Computed values

compound	space group	method	bulk modulus [GPa]	lab value
Al7 As3 P1 Sb3	P1	PET-OMat-S+D3(BJ) (machine-learned potential)	66	-
Al1 Cu1 Ir1	P3m1	MACE-MPA-0 (machine-learned potential)	170	-
α-germanium(II) telluride	R3m	DFT-LDA	49	bulk modulus 49.9 GPa
C1 N1 Ti2	P4/mmm	SevenNet-0 (machine-learned potential)	266	-
WMoO4	P-6m2	PBE+U+D3(BJ)	105	-
Mn3Sb	Pm-3m	SevenNet-l3i5 (machine-learned potential)	189	-
Mo1 N2 Nb1	P63/mmc	PET-OMAD-S (machine-learned potential)	318	-
WMoGeSi3	Pm	PET-MAD-S 1.6 (machine-learned potential)	188	-